{"compound": "V2MoO8", "space_group": "C2/m", "method": "DFT (r2SCAN)", "ΔEf [eV/atom]": -2.25}